Relaxed structures from a DFT study of these cases:
- N on Si's site with added H near the interface of Si2N2O on Si(001)
- N on Si's site near the interface of Si2N2O on Si(001)

They can include metastable forms and reference structures, such as a clean host or a free molecule. Learned potentials proposed many of the starting structures, and made any amorphous part.

A periodic cell (H9N51O25Si160, charge -2), relaxed in HSE06:
245
Lattice="11.5491 0 0 0 11.5491 0 -0.0578 0.2343 28.0609" pbc="T T T"
O 7.344 7.493 0.091
N 11.339 0.227 0.157
N 3.518 3.32 0.362
Si 9.519 3.907 0.735
Si 6.554 11.498 0.671
Si 1.394 0.328 0.882
Si 5.111 3.687 0.943
Si 5.885 7.632 0.861
Si 1.377 7.757 0.915
Si 9.716 0.097 0.975
Si 10.493 7.795 1.018
Si 2.095 4.01 1.142
Si 1.915 9.803 2.034
Si 5.835 1.802 2.125
Si 9.646 5.855 2.103
Si 5.978 9.645 2.097
Si 5.601 5.707 2.194
Si 9.551 2.051 2.256
Si 9.776 9.675 2.256
Si 1.694 2.071 2.41
Si 1.948 5.967 2.366
Si 3.915 9.749 3.382
Si 3.826 1.9 3.495
Si 7.663 5.797 3.458
Si 7.652 1.972 3.603
Si 11.507 5.755 3.603
Si 7.806 9.602 3.576
Si 0.119 9.74 3.613
Si 11.388 2.025 3.747
Si 3.846 5.916 3.702
Si 3.858 3.864 4.878
Si 7.697 3.918 4.909
Si 7.718 7.682 4.924
Si 0.029 7.752 4.905
Si 3.894 7.884 4.923
Si 3.853 11.578 4.898
Si 7.727 11.562 4.923
Si -0.005 0.059 5.02
Si 11.51 3.928 5.056
Si 1.953 0.052 6.313
Si 1.958 3.87 6.287
Si 5.769 3.912 6.261
Si 9.576 3.91 6.343
Si 9.665 7.718 6.288
Si 1.955 7.763 6.285
Si 5.799 7.779 6.306
Si 5.785 11.589 6.269
Si 9.614 11.572 6.345
Si 5.791 1.986 7.627
Si 1.98 5.801 7.631
Si 5.77 5.818 7.646
Si 1.959 1.974 7.675
Si 9.622 1.973 7.681
Si 9.657 5.812 7.69
Si 9.62 9.636 7.676
Si 1.933 9.675 7.671
Si 5.795 9.696 7.671
Si 0.02 1.972 9.027
Si 3.881 1.997 9.023
Si 7.698 1.991 9.022
Si 0.067 5.721 9.025
Si 3.861 5.77 9.037
Si 7.714 5.83 8.996
Si 0.011 9.65 9.032
Si 3.865 9.689 9.035
Si 7.706 9.692 9.042
Si 0.021 7.667 10.322
Si 3.851 7.718 10.337
Si 3.894 0.092 10.389
Si 7.736 3.921 10.377
Si 7.667 7.74 10.353
Si 0.009 11.603 10.38
Si 7.69 11.63 10.39
Si 0.115 3.821 10.499
Si 3.893 3.867 10.465
Si 9.63 7.706 11.643
Si 9.63 0.1 11.731
Si 1.929 7.638 11.684
Si 5.745 7.704 11.717
Si 1.948 11.618 11.727
Si 5.798 0.185 11.777
Si 5.854 3.84 11.772
Si 9.662 3.878 11.764
Si 2.042 3.706 11.976
Si 1.887 9.626 12.911
Si 9.621 9.645 12.947
Si 5.705 9.694 12.943
Si 1.974 5.775 13.144
Si 5.753 5.779 13.11
Si 9.593 5.843 13.074
Si 5.636 2.045 13.24
Si 9.655 1.981 13.189
Si 1.952 1.696 13.47
Si 7.653 9.563 14.202
Si 3.758 9.607 14.269
Si -0.002 9.809 14.27
Si 7.681 1.973 14.435
Si -0.027 5.959 14.392
Si 7.674 5.787 14.47
Si 3.88 5.755 14.562
Si 11.496 2.022 14.701
N 3.048 1.252 14.764
H 3.298 2.135 15.266
Si 7.604 11.425 15.552
Si 3.75 7.779 15.697
Si 7.571 7.777 15.724
Si -0.033 7.986 15.66
Si 3.534 11.402 15.693
Si 7.786 3.888 15.883
Si 0.049 4.181 15.879
Si 11.369 11.483 15.935
Si 3.772 4.057 16.168
Si 5.705 10.818 16.765
Si 9.532 8.236 16.897
Si 5.6 8.234 17.031
Si 1.829 7.882 17.091
Si 9.297 11.129 17.133
Si 5.84 3.754 17.212
Si 1.758 11.09 17.248
Si 9.725 4.431 17.281
Si 1.867 4.709 17.354
O 9.278 1.013 17.991
N 1.865 9.452 18
N 9.073 9.604 18.041
N 1.644 6.364 18.063
N 6.057 2.251 18.262
H 10.027 3.386 18.284
Si 9.749 6.596 18.448
O 5.31 7.32 18.424
O 1.497 3.56 18.521
N 1.927 0.679 18.583
N 6.325 4.742 18.64
Si 6.112 0.546 18.666
N 8.246 7.172 19.091
Si 1.725 2.235 19.395
Si 5.489 6.018 19.397
Si 8.824 1.476 19.458
Si 6.628 3.302 19.491
Si 8.279 8.866 19.455
N 4.84 11.234 19.577
Si 3.299 0.363 19.683
Si 1.081 6.589 19.692
N 10.984 7.064 19.66
Si 1.636 9.473 19.696
N 7.466 0.499 19.84
H 7.896 6.69 19.91
O 6.801 9.409 19.925
N 3.357 2.066 19.967
N 8.227 3.03 19.958
N 4.096 5.167 19.99
O 0.065 9.68 20.063
O 10.091 1.191 20.437
N 2.082 7.935 20.364
Si 4.106 3.442 20.635
N 2.516 10.652 20.608
Si 10.818 8.419 20.717
Si 5.495 10.045 20.718
O 5.694 3.155 20.84
N 1.319 5.347 20.799
O 6.239 6.513 20.825
N 0.793 2.507 20.929
N 9.202 8.816 20.933
Si 2.984 5.499 21.229
N 4.711 8.63 21.437
Si 7.476 0.358 21.554
Si 10.829 2.087 21.57
Si 8.419 3.276 21.659
O 10.028 3.51 21.785
Si 1.33 3.92 21.771
Si 3.064 8.153 21.803
N 3.046 3.902 21.861
N 6.01 11.162 21.968
H 7.683 4.447 22.117
Si 5.887 7.484 22.094
O 11.488 8.197 22.188
Si 2.415 10.793 22.279
N 8.684 10.997 22.331
N 8.022 1.785 22.471
N 3.062 6.603 22.511
Si 8.661 9.314 22.467
N 7.15 8.496 22.749
O 1.072 11.446 22.842
O 3.603 11.719 22.774
N 2.564 9.271 22.989
Si 5.135 0.334 23.216
N 10.738 1.435 23.195
H 6.026 2.562 23.337
Si 9.12 0.736 23.385
N 5.164 2.042 23.388
N 0.796 4.275 23.436
N 5.377 6.411 23.468
H 6.762 8.845 23.622
Si 11.078 8.087 23.744
Si 0.799 1.112 23.872
O 7.944 6.07 23.868
N 9.716 9.145 23.906
N 2.189 2.148 23.955
Si 3.771 5.99 23.977
N 10.523 6.511 23.962
Si 3.864 2.619 24.287
N 3.492 4.331 24.433
Si 11.311 5.111 24.428
Si 6.524 6.001 24.613
Si 2.172 9.367 24.642
Si 1.886 3.7 24.664
Si 9.199 5.95 24.834
N 0.86 8.22 24.847
N 5.428 11.371 24.815
N 8.527 11.596 24.9
N 9.87 4.368 25.031
H 1.737 10.695 24.956
H 5.201 10.438 25.129
O 6.556 4.517 25.265
Si 9.204 10.061 25.268
O 0.556 0.739 25.435
N 3.199 6.803 25.399
O 3.433 9.311 25.741
O 6.436 7.162 25.759
N 0.681 5.53 25.871
Si 1.506 6.991 25.868
N 4.128 2.087 25.957
Si 5.431 0.999 26.058
N 6.875 1.98 26.143
O 8.093 9.216 26.117
O 8.9 6.698 26.245
N 9.798 1.755 26.332
N 1.646 3.251 26.334
O 10.414 10.509 26.267
Si 8.264 0.999 26.368
Si 10.979 0.492 26.534
Si 9.769 3.447 26.458
Si 6.89 3.642 26.613
Si 7.699 7.733 26.599
Si 3.538 7.955 26.646
Si 2.949 2.437 27.139
Si 0.812 4.422 27.258
N 8.385 3.892 27.384
N 1.981 7.672 27.389
O 5.464 11.69 27.454
O 5.801 4.226 27.61
N 10.803 3.99 27.701
O 4.7 8.019 27.733
H 10.032 8.156 27.665
O 2.409 1.017 27.775
N 8.152 0.299 28

A periodic cell (H9N51O25Si160, charge -2), relaxed in HSE06:
245
Lattice="11.5491 0 0 0 11.5491 0 -0.0578 0.2343 28.0609" pbc="T T T"
O 7.347 7.486 0.099
N 11.333 0.229 0.163
N 3.513 3.324 0.365
Si 9.512 3.907 0.731
Si 6.547 11.5 0.675
Si 1.387 0.331 0.889
Si 5.106 3.691 0.94
Si 5.886 7.633 0.863
Si 1.369 7.761 0.914
Si 9.709 0.103 0.977
Si 10.485 7.803 1.007
Si 2.089 4.014 1.143
Si 1.903 9.807 2.034
Si 5.828 1.809 2.124
Si 9.634 5.862 2.085
Si 5.965 9.652 2.089
Si 5.591 5.71 2.188
Si 9.764 9.681 2.245
Si 9.54 2.058 2.254
Si 1.683 2.079 2.413
Si 1.935 5.973 2.363
Si 7.653 5.808 3.44
Si 3.904 9.76 3.373
Si 3.817 1.913 3.491
Si 7.642 1.99 3.598
Si 11.487 5.764 3.589
Si 7.793 9.621 3.557
Si 0.1 9.75 3.606
Si 11.373 2.038 3.744
Si 3.836 5.927 3.693
Si 3.839 0.04 4.888
Si 3.846 3.879 4.871
Si 7.686 3.94 4.897
Si 7.696 7.703 4.889
Si -0.003 7.76 4.888
Si 3.877 7.899 4.907
Si 7.712 11.577 4.908
Si 11.524 0.07 5.011
Si 11.491 3.944 5.047
Si 5.759 3.936 6.248
Si 1.926 7.782 6.249
Si 1.935 0.067 6.296
Si 5.773 0.057 6.254
Si 1.94 3.891 6.271
Si 9.557 3.939 6.335
Si 9.621 7.744 6.262
Si 5.79 7.8 6.278
Si 9.591 11.589 6.332
Si 5.777 2.007 7.606
Si 1.946 5.835 7.598
Si 5.757 5.85 7.623
Si 1.903 9.683 7.64
Si 5.786 9.71 7.648
Si 1.939 1.992 7.651
Si 9.599 1.994 7.658
Si 9.606 5.855 7.672
Si 9.594 9.651 7.659
Si -0.006 1.998 8.993
Si 3.865 2.021 8.989
Si 7.679 2.004 9.006
Si 0.019 5.806 8.976
Si 3.837 5.833 8.982
Si 7.678 5.842 9.013
Si -0.016 9.676 9.007
Si 3.843 9.691 8.981
Si 7.688 9.694 9.034
Si 0.024 7.721 10.332
Si 3.837 7.754 10.327
Si -0.01 11.627 10.344
Si 3.856 11.634 10.314
Si 7.712 0.091 10.367
Si 0.008 3.905 10.388
Si 3.835 3.938 10.374
Si 7.7 3.914 10.391
Si 7.651 7.755 10.373
Si 9.628 7.72 11.646
Si 9.637 0.114 11.73
Si 1.932 0.16 11.661
Si 5.763 3.913 11.726
Si 5.718 7.707 11.73
Si 1.939 7.765 11.711
Si 5.772 11.627 11.678
Si 1.917 3.934 11.772
Si 9.634 3.874 11.766
Si 1.929 9.77 12.94
Si 5.472 1.981 13.035
Si 5.706 9.681 12.973
Si 9.64 9.658 12.951
Si 2.253 2.009 13.119
Si 5.714 5.792 13.136
Si 9.592 5.842 13.064
Si 1.963 5.872 13.122
Si 9.685 1.976 13.219
N 3.873 1.933 13.468
Si 7.675 9.54 14.205
Si 3.789 9.725 14.344
Si 0.025 9.833 14.277
Si -0.028 5.972 14.388
Si 7.591 1.941 14.466
Si 7.674 5.748 14.451
Si 3.842 5.738 14.595
Si 0.182 2.056 14.651
Si 7.639 11.375 15.585
H 3.923 1.196 15.711
Si 7.611 7.724 15.713
Si 3.778 7.802 15.701
Si 0 7.994 15.655
Si 7.763 3.865 15.893
Si 0.079 4.183 15.868
Si 11.477 11.518 15.927
Si 3.702 3.908 16.103
Si 3.839 11.305 16.057
Si 9.567 8.229 16.893
Si 5.666 8.13 17.048
Si 5.901 10.601 16.951
Si 1.858 7.867 17.106
Si 9.376 11.13 17.135
Si 5.8 3.705 17.209
Si 9.735 4.415 17.257
Si 1.828 11.069 17.291
Si 1.889 4.69 17.354
O 9.296 0.995 18.011
N 1.863 9.425 18.025
N 9.111 9.599 18.039
N 1.671 6.35 18.074
N 6.07 2.187 18.26
H 10.029 3.373 18.265
Si 9.77 6.583 18.443
O 5.333 7.253 18.437
O 1.501 3.543 18.529
N 1.928 0.658 18.627
N 6.312 4.685 18.641
Si 6.154 0.497 18.719
N 8.264 7.171 19.076
Si 1.735 2.223 19.41
Si 5.504 5.963 19.419
Si 8.847 1.453 19.481
Si 6.635 3.25 19.487
Si 8.303 8.861 19.457
N 4.856 11.221 19.618
Si 3.311 0.349 19.715
Si 1.099 6.571 19.699
N 11 7.045 19.666
Si 1.644 9.453 19.717
N 7.496 0.478 19.883
H 7.9 6.686 19.888
O 6.822 9.391 19.949
N 3.366 2.053 19.985
N 8.238 3.006 19.965
N 4.11 5.139 20.019
O 0.075 9.666 20.087
N 2.093 7.916 20.383
O 10.113 1.172 20.457
N 2.531 10.627 20.627
Si 4.119 3.421 20.659
Si 10.831 8.397 20.728
Si 5.514 10.021 20.745
O 5.708 3.114 20.843
N 1.335 5.329 20.81
O 6.264 6.478 20.836
N 0.804 2.495 20.946
N 9.216 8.799 20.941
Si 2.995 5.48 21.249
N 4.727 8.603 21.449
Si 7.492 0.341 21.589
Si 10.842 2.077 21.587
Si 8.424 3.258 21.668
O 10.033 3.496 21.795
Si 1.341 3.905 21.784
Si 3.077 8.137 21.818
N 3.057 3.883 21.885
N 6.028 11.138 21.999
H 7.684 4.428 22.122
Si 5.906 7.457 22.1
O 11.499 8.176 22.201
Si 2.425 10.777 22.295
N 8.705 10.98 22.351
N 8.034 1.771 22.494
N 3.067 6.587 22.528
Si 8.675 9.297 22.476
N 7.165 8.475 22.754
O 3.612 11.711 22.779
O 1.082 11.429 22.858
N 2.581 9.256 23.005
Si 5.141 0.32 23.232
N 10.751 1.425 23.213
Si 9.136 0.723 23.403
N 5.173 2.03 23.403
H 6.037 2.546 23.359
N 0.802 4.262 23.447
N 5.385 6.393 23.475
H 6.772 8.828 23.624
Si 11.086 8.073 23.755
Si 0.809 1.098 23.885
O 7.951 6.055 23.876
N 9.725 9.128 23.919
N 2.198 2.134 23.968
Si 3.779 5.978 23.991
N 10.528 6.498 23.969
Si 3.87 2.61 24.298
N 3.497 4.32 24.45
Si 11.317 5.099 24.435
Si 6.53 5.984 24.619
Si 1.891 3.687 24.674
Si 2.178 9.355 24.653
Si 9.206 5.938 24.841
N 5.424 11.358 24.832
N 0.867 8.21 24.857
N 8.53 11.581 24.911
N 9.875 4.355 25.036
H 1.74 10.682 24.968
H 5.191 10.427 25.146
O 6.556 4.497 25.262
Si 9.208 10.047 25.277
O 0.562 0.726 25.449
N 3.206 6.793 25.41
O 6.441 7.141 25.769
O 3.439 9.304 25.751
N 0.682 5.523 25.88
Si 1.511 6.981 25.876
N 4.128 2.082 25.969
Si 5.427 0.991 26.067
N 6.872 1.968 26.148
O 8.094 9.201 26.122
N 9.797 1.744 26.334
N 1.641 3.241 26.341
O 8.906 6.685 26.254
O 10.416 10.498 26.279
Si 8.262 0.988 26.372
Si 10.978 0.483 26.54
Si 9.768 3.436 26.46
Si 6.888 3.63 26.614
Si 7.703 7.719 26.606
Si 3.541 7.948 26.653
Si 2.947 2.434 27.147
Si 0.807 4.416 27.263
N 8.382 3.883 27.382
N 1.984 7.666 27.395
O 5.454 11.687 27.465
O 5.8 4.223 27.607
N 10.799 3.981 27.705
O 4.706 8.018 27.733
H 10.03 8.167 27.653
O 2.409 1.015 27.788
N 8.145 0.297 28.005

A periodic cell (H9N50O25Si161, net moment 1 μB), relaxed in HSE06:
245
Lattice="11.5491 0 0 0 11.5491 0 -0.0578 0.2343 28.0609" pbc="T T T"
O 7.339 7.487 0.095
N 11.319 0.226 0.165
N 3.498 3.324 0.368
Si 9.493 3.91 0.724
Si 6.538 11.496 0.673
Si 1.371 0.329 0.892
Si 5.094 3.691 0.935
Si 5.878 7.632 0.858
Si 1.353 7.759 0.908
Si 9.696 0.1 0.978
Si 10.467 7.804 1.01
Si 2.073 4.015 1.142
Si 1.883 9.803 2.039
Si 5.813 1.808 2.118
Si 9.612 5.865 2.089
Si 5.954 9.648 2.092
Si 5.578 5.71 2.186
Si 9.521 2.059 2.251
Si 9.747 9.679 2.256
Si 1.665 2.08 2.412
Si 1.913 5.975 2.366
Si 3.889 9.758 3.372
Si 3.802 1.915 3.483
Si 7.632 5.815 3.451
Si 7.622 1.987 3.599
Si 11.463 5.769 3.597
Si 7.773 9.618 3.572
Si 0.083 9.746 3.618
Si 11.351 2.043 3.741
Si 3.821 5.927 3.688
Si 3.821 0.045 4.88
Si 3.83 3.879 4.865
Si 7.671 3.938 4.897
Si 7.666 7.707 4.919
Si 11.514 7.759 4.909
Si 3.859 7.896 4.907
Si 7.685 11.577 4.919
Si 11.496 0.076 5.009
Si 11.472 3.945 5.051
Si 5.742 3.937 6.243
Si 1.912 7.77 6.247
Si 1.915 0.081 6.278
Si 5.738 0.059 6.266
Si 1.927 3.892 6.269
Si 9.539 3.936 6.34
Si 9.589 7.749 6.299
Si 5.748 7.807 6.311
Si 9.566 11.593 6.338
Si 5.763 2.015 7.607
Si 1.935 5.825 7.609
Si 5.735 5.837 7.635
Si 1.856 9.692 7.598
Si 1.919 1.995 7.652
Si 9.579 1.995 7.667
Si 9.583 5.84 7.692
Si 5.729 9.727 7.683
Si 9.549 9.674 7.688
Si 3.851 2.042 8.986
Si 7.656 2.008 9.016
Si 11.528 2.002 8.997
Si 0.009 5.801 8.982
Si 3.825 5.801 9.007
Si 7.647 5.833 9.029
Si 11.518 9.691 9.003
Si 3.692 9.716 9.108
Si 7.632 9.722 9.064
H 2.364 9.813 10.076
Si 0.021 7.726 10.316
Si 0 0.091 10.358
Si 7.671 0.122 10.412
Si 3.866 0.185 10.394
Si -0.004 3.9 10.399
Si 3.813 3.905 10.426
Si 7.661 3.903 10.416
Si 3.845 7.707 10.351
Si 7.653 7.763 10.363
Si 9.629 7.73 11.632
Si 9.631 0.105 11.724
Si 1.927 0.181 11.731
Si 1.93 7.747 11.698
Si 5.738 7.72 11.719
Si 5.753 0.14 11.79
Si 1.889 3.899 11.824
Si 5.735 3.883 11.796
Si 9.614 3.894 11.764
Si 1.92 9.743 12.943
Si 9.634 9.655 12.945
Si 5.699 9.678 12.989
Si 5.75 5.814 13.124
Si 1.916 5.869 13.125
Si 9.578 5.862 13.058
Si 9.661 1.981 13.178
Si 1.883 2.002 13.275
Si 5.724 2.02 13.27
Si 7.675 9.545 14.202
Si 3.776 9.699 14.342
Si 0.012 9.828 14.273
Si 11.489 5.991 14.398
Si 7.74 1.944 14.533
Si 3.85 5.801 14.512
Si 7.682 5.779 14.471
Si 3.787 1.988 14.714
Si 11.513 2.043 14.701
Si 7.66 11.368 15.593
Si 3.776 7.805 15.722
Si 7.602 7.756 15.73
Si -0.019 8.003 15.666
Si 7.821 3.895 15.906
Si -0.006 4.191 15.858
Si 3.797 11.44 15.912
Si 11.44 11.49 15.941
Si 3.807 4.005 16.087
Si 9.557 8.231 16.908
Si 5.847 10.687 16.895
Si 1.852 7.867 17.086
Si 5.654 8.174 17.058
Si 5.896 3.667 17.23
Si 9.366 11.12 17.165
Si 9.729 4.43 17.323
Si 1.797 4.644 17.329
Si 1.829 11.103 17.264
O 9.29 1.002 18.007
N 1.687 6.304 18.029
N 1.905 9.445 17.984
N 9.104 9.594 18.049
N 6.085 2.192 18.262
H 10.052 3.362 18.29
O 5.327 7.255 18.42
O 1.499 3.498 18.485
Si 9.77 6.592 18.461
N 1.939 0.657 18.61
N 6.305 4.685 18.627
Si 6.156 0.495 18.726
N 8.262 7.164 19.088
Si 1.732 2.206 19.423
Si 5.502 5.972 19.421
Si 8.848 1.457 19.487
Si 6.639 3.257 19.507
Si 8.303 8.857 19.474
N 11.021 7.046 19.641
N 4.86 11.213 19.603
Si 3.319 0.341 19.713
Si 1.115 6.556 19.682
Si 1.66 9.452 19.688
N 7.495 0.481 19.875
H 7.906 6.684 19.908
O 6.82 9.395 19.929
N 3.372 2.049 19.97
N 8.241 3.014 19.965
N 4.108 5.131 19.997
O 0.086 9.652 20.037
N 2.108 7.906 20.34
O 10.121 1.17 20.445
N 2.53 10.623 20.611
Si 4.117 3.414 20.661
Si 10.848 8.399 20.719
Si 5.517 10.016 20.75
O 5.707 3.118 20.844
N 1.341 5.311 20.782
O 6.264 6.475 20.827
N 0.806 2.49 20.935
N 9.231 8.797 20.937
Si 2.998 5.473 21.24
N 4.73 8.595 21.433
Si 7.492 0.339 21.591
Si 10.844 2.067 21.589
Si 8.434 3.26 21.678
O 10.043 3.492 21.783
Si 1.34 3.899 21.787
Si 3.079 8.133 21.803
N 3.057 3.88 21.876
N 6.024 11.141 21.991
H 7.694 4.432 22.123
Si 5.905 7.451 22.104
O -0.037 8.179 22.187
Si 2.421 10.775 22.285
N 8.708 10.978 22.34
N 8.04 1.768 22.485
N 3.065 6.583 22.51
Si 8.682 9.294 22.477
N 7.167 8.475 22.739
O 3.611 11.72 22.738
O 1.079 11.433 22.84
N 2.582 9.253 22.986
Si 5.131 0.325 23.227
N 10.751 1.42 23.209
Si 9.137 0.717 23.404
N 5.162 2.035 23.393
H 6.036 2.538 23.414
N 0.797 4.26 23.434
N 5.379 6.391 23.468
H 6.781 8.819 23.617
Si 11.087 8.069 23.746
Si 0.81 1.09 23.888
O 7.941 6.052 23.871
N 9.728 9.128 23.911
N 2.19 2.135 23.962
Si 3.772 5.977 23.988
N 10.521 6.497 23.952
Si 3.861 2.609 24.303
N 3.486 4.32 24.442
Si 11.308 5.097 24.423
Si 6.522 5.977 24.618
Si 2.179 9.35 24.641
Si 1.881 3.69 24.677
Si 9.199 5.939 24.834
N 0.868 8.206 24.843
N 5.405 11.358 24.823
H 1.747 10.683 24.938
N 8.524 11.576 24.904
N 9.868 4.354 25.026
H 5.188 10.421 25.134
O 6.542 4.487 25.252
Si 9.204 10.041 25.276
O 0.557 0.713 25.447
N 3.2 6.795 25.402
O 3.433 9.303 25.743
O 6.432 7.133 25.767
N 0.684 5.513 25.862
Si 1.506 6.977 25.869
N 4.119 2.079 25.971
Si 5.415 0.984 26.069
N 6.861 1.961 26.142
O 8.084 9.195 26.108
O 8.902 6.685 26.246
N 9.789 1.742 26.328
N 1.629 3.234 26.341
O 10.408 10.494 26.279
Si 8.254 0.985 26.369
Si 10.97 0.479 26.54
Si 9.758 3.435 26.453
Si 6.874 3.624 26.609
Si 7.694 7.715 26.602
Si 3.533 7.948 26.65
Si 2.935 2.43 27.15
Si 0.795 4.413 27.258
N 8.369 3.881 27.373
N 1.973 7.663 27.39
O 5.445 11.676 27.463
O 5.787 4.218 27.602
N 10.784 3.988 27.7
O 4.695 8.019 27.733
H 10.003 8.173 27.66
O 2.398 1.012 27.795
N 8.136 0.293 28.004
